compound, symmetry, system, theory, remark, result
B2 rhodium aluminide, -, "cobalt-for-rhodium substitution (CoRh), site fraction 1/16", HSE06, -, substitution energy 2.0 eV
Pd5Au6, No. 12, "copper-for-palladium substitution (CuPd) (next to 6 Au and 6 Pd), site fraction 1/15", r2SCAN, -, lattice constant a 8.089 Å; lattice constant b 10.57 Å; lattice constant c 4.710 Å; mean distance from the doped site to its 12 nearest neighbours 2.783 Å; change in volume per atom -0.570 %
YPdBC, P4/nmm, "(100) surface, 9.3 Å film", HSE06, -, calculated band gap 0.0 eV
Sr3SnGe2F18, No. 155, -, LAK, doubtful: it includes the strain energy of another functional's geometry, energy of mixing from SrSnF6 and SrGeF6 in the P312 structure -11.74 meV/atom
ZrFe4P2, No. 136, "neutral iron-on-zirconium antisite defect (FeZr), 28-atom host supercell, chemical potentials taken from the elemental phases", PBEsol, -, formation energy 3.7 eV
(100) Sc2MoSi2 surface, No. 127, 10.0 Å thin film, r2SCAN, -, surface energy 2.3 J/m2
LiInSi2O6, C2/c, "(001) surface, 10.1 Å film", r2SCAN+D3(BJ), -, electron affinity 3.9 eV
CuAs2Se, P3m1, "sheet, 1 layer", HSE06+D3(BJ), -, density of states within about 0.2 eV of the Fermi level 0.370 states/eV per atom